First-principles data

Formula & Space group & Theory & Result \\
\hline
LiSc2NbN4 & Fmm2 & r2SCAN shifted to the HSE06 gap & n$_{a}$(589 nm) 3.36; index of refraction for b-polarized light (589 nm) 3.10; refractive index along the c axis at 589 nm 3.17 \\
CsAg2Ca2F7 & I4/mmm & r²SCAN & volume 17.5 Å³ per atom \\
Sm$_{2}$CoGa$_{8}$ & P4/mmm & r²SCAN & reflectance at 450 nm 60 %; reflectance at 550 nm 61 %; reflectance at 633 nm 65 %; reflectance at 650 nm 64 % \\
fluorite americium(IV) oxide & - & r²SCAN & electron occupation of the 6d subshell per americium atom 1.2; occupied Am 6d band centre relative to E$_{F}$ -4.28 eV; electron occupation of the 5f subshell per americium atom 5.9; occupied Am 5f band centre relative to E$_{F}$ -1.43 eV; electron occupation of the 2p subshell per oxygen atom 4.6; occupied O 2p band centre relative to E$_{F}$ -3.43 eV \\